Calculated properties

With r²SCAN on r²SCAN+rVV10 geometries, we obtain for intact adsorbed Ti(OiPr)4 on (0001) surface of β-Si$_3$N$_4$ with NH$_2$ and NH coverages of 6.0 and 6.0 nm⁻² (θ = 0.67 nm⁻²) a shift of the vacuum level by the adsorbate (relative to the adsorbate-free surface) of 0.28 eV.

With r²SCAN on r²SCAN+rVV10 geometries, we obtain for reacted WF6 (split into F5OW (with O from the slab, on Hf) and F (on Hf)) on bare monoclinic HfO2(001) (coverage 0.95 per nm²) (remark: the surface is metastable, as it has a lower form; other products may be lower) a shift of the vacuum level by the adsorbate (relative to the adsorbate-free surface) of 0.07 eV.

With r²SCAN on r²SCAN+rVV10 geometries, we obtain for intact adsorbed HexSH on amorphous SiO$_2$ after drying, with 1.4 free OH/nm² and exposed, strained Si centers (θ = 0.69 nm⁻²) (remark: one small patch, and a learned potential made the glass; the surface is metastable, as it has a lower form) a shift of the vacuum level by the adsorbate (relative to the adsorbate-free surface) of -0.73 eV.

With r²SCAN on r²SCAN+rVV10 geometries, we obtain for intact adsorbed pyridine on bare a-InGaZnO$_4$ (θ = 0.86 nm⁻²) (remark: one small patch, and a learned potential made the glass) a shift of the vacuum level by the adsorbate (relative to the adsorbate-free surface) of -1.38 eV.